Simulation summary

| formula | system | functional | remark | result |
|---|---|---|---|---|
| monoclinic HfO2 (-111), hydroxylated to 2.3 terminal and 2.3 bridging OH per nm², with 3.1 HF adsorbed per nm² | 1.31 nm² cell | r2SCAN+rVV10 | - | mean QTAIM (Bader) atomic charge in the starting surface, surface Hf subsequently bonded to 1 added F 2.71 e; mean Bader charge of surface Hf bonded to 1 added F, after modification 2.76 e; average initial length of the Hf–O back bonds left unbroken by the modification, for surface Hf atoms that bond to 1 added F 2.117 Å; avg. Hf-O back bond length, modified surface, intact bonds, surface Hf with 1 added F 2.158 Å |
| AlN(10-10), with one OH on each top Al and one H on each top N, after replacing 6.5 OH per nm² by Cl | 0.93 nm² cell | r2SCAN+rVV10 | the starting surface has a lower form | mean QTAIM (Bader) atomic charge in the starting surface, surface Al subsequently bonded to 1 added Cl 2.52 e; mean Bader charge of surface Al bonded to 1 added Cl, after modification 2.50 e; average initial length of the Al–N back bonds left unbroken by the modification, for surface Al atoms that bond to 1 added Cl 1.893 Å; avg. Al-N back bond length, modified surface, intact bonds, surface Al with 1 added Cl 1.891 Å |
| MgO(100), bare before modification, with each of 8.5 O per nm² replaced by 2 F | 1.41 nm² cell | r2SCAN+rVV10 | a rebuilt layer, which a real surface needn't reach | mean Bader charge before the modification, lifted surface Mg bonded to 4 F of the added atoms 1.74 e; mean q_Bader(Mg) after modification, lifted surface Mg bonded to 4 added F atoms 1.79 e |
| initially bare amorphous InGaZnO4, after replacing 6.0 O per nm² by 2 Br each | 1.16 nm² cell | r2SCAN+rVV10 | a rebuilt layer, which a real surface needn't reach; one patch of a glass that a learned potential made | mean QTAIM (Bader) atomic charge in the starting surface, surface In subsequently bonded to 1 added Br 1.92 e; mean Bader charge of surface In bonded to 1 added Br, after modification 1.84 e; average initial length of the In–O back bonds left unbroken by the modification, for surface In atoms that bond to 1 added Br 2.130 Å; avg. In-O back bond length, modified surface, intact bonds, surface In with 1 added Br 2.114 Å |
| reorganized amorphous SiO2 surface with fluorine after HF adsorption to a coverage of 5.5 nm⁻² | 1.45 nm² cell | r2SCAN+rVV10 | a rebuilt layer, which a real surface needn't reach; one patch of a glass that a learned potential made | mean QTAIM (Bader) atomic charge in the starting surface, surface Si subsequently bonded to 1 added F 3.37 e; mean Bader charge of surface Si bonded to 1 added F, after modification 3.38 e; average initial length of the Si–O back bonds left unbroken by the modification, for surface Si atoms that bond to 1 added F 1.612 Å; avg. Si-O back bond length, modified surface, intact bonds, surface Si with 1 added F 1.599 Å |
| initially bare Cu(111), after adsorbing 18.2 O per nm² | 0.66 nm² cell | r2SCAN+rVV10 | a rebuilt layer, which a real surface needn't reach; r2SCAN+rVV10's magnetism here may be an artefact | mean Bader charge before the modification, lifted surface Cu bonded to 2 O of the added atoms -0.03 e; mean q_Bader(Cu) after modification, lifted surface Cu bonded to 2 added O atoms 0.67 e; ⟨d_Cu–Cu⟩ of intact back bonds prior to surface modification (lifted surface Cu bearing 2 added O) 2.518 Å; average length of the intact Cu–Cu back bonds after surface modification, for a lifted surface Cu bonded to 2 added O 2.730 Å |
| initially clean Ru(0001) after adsorption of 23.8 O atoms per nm² | 0.76 nm² cell | r2SCAN+rVV10 | a rebuilt layer, which a real surface needn't reach; r2SCAN+rVV10's magnetism here may be an artefact | mean QTAIM (Bader) atomic charge in the starting surface, surface Ru subsequently bonded to 3 added O -0.06 e; mean Bader charge of surface Ru bonded to 3 added O, after modification 0.80 e; average initial length of the Ru–Ru back bonds left unbroken by the modification, for surface Ru atoms that bond to 3 added O 2.661 Å; average length of the unbroken Ru–Ru back bonds after surface modification, for surface Ru atoms with 3 added O attached 2.690 Å |
| initially clean Pt(111) after adsorption of 7.5 H atoms per nm² | 0.80 nm² cell | r2SCAN+rVV10 | r2SCAN+rVV10's magnetism here may be an artefact | mean QTAIM (Bader) atomic charge in the starting surface, surface Pt subsequently bonded to 1 added H -0.05 e; mean Bader charge of surface Pt bonded to 1 added H, after modification -0.01 e; average initial length of the Pt–Pt back bonds left unbroken by the modification, for surface Pt atoms that bond to 1 added H 2.782 Å; average length of the unbroken Pt–Pt back bonds after surface modification, for surface Pt atoms with 1 added H attached 2.795 Å |
| initially bare Si0.5Ge0.5(100), with buckled dimers (p(2×2)), after adsorbing 6.5 HF per nm² | 1.23 nm² cell | r2SCAN+rVV10 | a rebuilt layer, which a real surface needn't reach; one random arrangement of the alloy | mean QTAIM (Bader) atomic charge in the starting surface, surface Ge subsequently bonded to 1 added H -0.01 e; mean Bader charge of surface Ge bonded to 1 added H, after modification 0.21 e; mean length of the intact back bonds to Ge, Si before the modification (surface Ge bonded to 1 H of the added atoms) 2.489 Å; mean length of the intact back bonds to Ge, Si after the modification (surface Ge bonded to 1 H of the added atoms) 2.416 Å |
| fluorinated α-Al2O3(0001), with 15.3 bridging F per nm², after replacing 4.4 O per nm² by 2 F each | 1.37 nm² cell | r2SCAN+rVV10 | a rebuilt layer, which a real surface needn't reach | mean QTAIM (Bader) atomic charge in the starting surface, surface Al subsequently bonded to 1 added F 2.60 e; mean Bader charge of surface Al bonded to 1 added F, after modification 2.61 e; mean bond length before surface modification of the Al–F and Al–O backbonds that stay unbroken (surface Al that binds 1 of the added F atoms) 1.911 Å; ⟨d⟩ after modification (intact back bonds to F and O, surface Al with 1 added F) 1.890 Å |
| initially clean monoclinic ZrO2(-111) with 5.3 HBr per nm² adsorbed | 1.33 nm² cell | r2SCAN+rVV10 | a rebuilt layer, which a real surface needn't reach | mean QTAIM (Bader) atomic charge in the starting surface, surface Zr subsequently bonded to 1 added Br 2.65 e; mean Bader charge of surface Zr bonded to 1 added Br, after modification 2.63 e; average initial length of the Zr–O back bonds left unbroken by the modification, for surface Zr atoms that bond to 1 added Br 2.162 Å; avg. Zr-O back bond length, modified surface, intact bonds, surface Zr with 1 added Br 2.145 Å |
| Si(110), with one H on each top Si atom, after adsorbing 3.2 H per nm² | 1.25 nm² cell | r2SCAN+rVV10 | a rebuilt layer, which a real surface needn't reach | mean Bader charge before the modification, lifted surface Si bonded to 1 H of the added atoms 0.67 e; mean q_Bader(Si) after modification, lifted surface Si bonded to 1 added H atoms 2.07 e |
| hydroxylated β-Ga2O3(010), with 5.8 terminal OH and 5.8 bridging OH per nm², after adsorbing 0.7 HF per nm² | 1.37 nm² cell | r2SCAN+rVV10 | - | mean QTAIM (Bader) atomic charge in the starting surface, surface O subsequently bonded to 1 added H -1.26 e; mean Bader charge of surface O bonded to 1 added H, after modification -1.21 e |
| surface-hydroxylated hexagonal La2O3(0001) with a rearranged, OH-bearing structure, after adsorption of 6.7 × 10¹⁴ HF molecules/cm² | 1.20 nm² cell | r2SCAN+rVV10 | a rebuilt layer, which a real surface needn't reach | mean QTAIM (Bader) atomic charge in the starting surface, surface La subsequently bonded to 1 added F 2.11 e; mean Bader charge of surface La bonded to 1 added F, after modification 2.18 e; average initial length of the La–O back bonds left unbroken by the modification, for surface La atoms that bond to 1 added F 2.459 Å; avg. La-O back bond length, modified surface, intact bonds, surface La with 1 added F 2.552 Å |
| single-layer MoS2 after substitution of 8.6 S/nm² by Cl | 1.40 nm² cell | r2SCAN+rVV10 | a rebuilt layer, which a real surface needn't reach | mean QTAIM (Bader) atomic charge in the starting surface, surface Mo subsequently bonded to 2 added Cl 1.33 e; mean Bader charge of surface Mo bonded to 2 added Cl, after modification 1.29 e; average initial length of the Mo–S back bonds left unbroken by the modification, for surface Mo atoms that bond to 2 added Cl 2.403 Å; avg. Mo-S back bond length, modified surface, intact bonds, surface Mo with 2 added Cl 2.417 Å |
| otherwise bare In2O3(111) slab in the bixbyite structure carrying 6.8 adsorbed HCl per nm² | 1.78 nm² cell | r2SCAN+rVV10 | a rebuilt layer, which a real surface needn't reach | mean QTAIM (Bader) atomic charge in the starting surface, surface O subsequently bonded to 1 added H -1.26 e; mean Bader charge of surface O bonded to 1 added H, after modification -1.28 e; average initial length of the O–In back bonds left unbroken by the modification, for surface O atoms that bond to 1 added H 2.152 Å; avg. O-In back bond length, modified surface, intact bonds, surface O with 1 added H 2.209 Å |
| Cl/NiAl(110) with 8.7 Cl atoms nm⁻² adsorbed on the originally clean surface | 0.92 nm² cell | r2SCAN+rVV10 | - | mean QTAIM (Bader) atomic charge in the starting surface, surface Al subsequently bonded to 2 added Cl 1.51 e; mean Bader charge of surface Al bonded to 2 added Cl, after modification 2.02 e; average initial length of the Al–Ni back bonds left unbroken by the modification, for surface Al atoms that bond to 2 added Cl 2.508 Å; avg. Al-Ni back bond length, modified surface, intact bonds, surface Al with 2 added Cl 2.498 Å |
| β-Si3N4(0001) with 6.0 NH2 per nm² and 6.0 NH per nm², after exchanging 4.0 NH2 per nm² for Cl | 1.50 nm² cell | r2SCAN+rVV10 | - | mean QTAIM (Bader) atomic charge in the starting surface, surface Si subsequently bonded to 1 added Cl 3.22 e; mean Bader charge of surface Si bonded to 1 added Cl, after modification 3.18 e; average initial length of the Si–N back bonds left unbroken by the modification, for surface Si atoms that bond to 1 added Cl 1.723 Å; avg. Si-N back bond length, modified surface, intact bonds, surface Si with 1 added Cl 1.708 Å |
| previously adsorbate-free (110) face of rutile-structure TiO2 loaded with 1.7 HF per square nanometer | 1.15 nm² cell | r2SCAN+rVV10 | a rebuilt layer, which a real surface needn't reach; sensitive to the slab's thickness | mean QTAIM (Bader) atomic charge in the starting surface, surface Ti subsequently bonded to 1 added F 2.33 e; mean Bader charge of surface Ti bonded to 1 added F, after modification 2.38 e; average initial length of the Ti–O back bonds left unbroken by the modification, for surface Ti atoms that bond to 1 added F 1.978 Å; avg. Ti-O back bond length, modified surface, intact bonds, surface Ti with 1 added F 1.967 Å |
| initially bare TiN(111), ending in Ti, after replacing 6.5 N per nm² by 3 Cl each | 0.93 nm² cell | r2SCAN+rVV10 | a rebuilt layer, which a real surface needn't reach; r2SCAN+rVV10's magnetism here may be an artefact; the slab may be too thin | mean Bader charge before the modification, lifted surface Ti bonded to 4 Cl of the added atoms 1.04 e; mean q_Bader(Ti) after modification, lifted surface Ti bonded to 4 added Cl atoms 1.74 e; mean intact Ti–N back-bond length prior to modification for a raised surface Ti atom that binds 4 added Cl 2.059 Å; mean intact Ti–N back-bond length after modification for a raised surface Ti atom bound to 4 added Cl 2.007 Å |
| initially clean Al(110) after adsorption of 1.1 F atoms per nm² | 0.90 nm² cell | r2SCAN+rVV10 | - | mean QTAIM (Bader) atomic charge in the starting surface, surface Al subsequently bonded to 1 added F -0.07 e; mean Bader charge of surface Al bonded to 1 added F, after modification 0.97 e; average initial length of the Al–Al back bonds left unbroken by the modification, for surface Al atoms that bond to 1 added F 2.790 Å; average length of the unbroken Al–Al back bonds after surface modification, for surface Al atoms with 1 added F attached 2.857 Å |
| HF/InP(110) (8.2 molecules nm⁻² adsorbed on the clean surface) | 1.47 nm² cell | r2SCAN+rVV10 | a rebuilt layer, which a real surface needn't reach | mean QTAIM (Bader) atomic charge in the starting surface, surface P subsequently bonded to 2 added H -0.82 e; mean Bader charge of surface P bonded to 2 added H, after modification 0.77 e; average initial length of the P–In back bonds left unbroken by the modification, for surface P atoms that bond to 2 added H 2.509 Å; avg. P-In back bond length, modified surface, intact bonds, surface P with 2 added H 2.544 Å |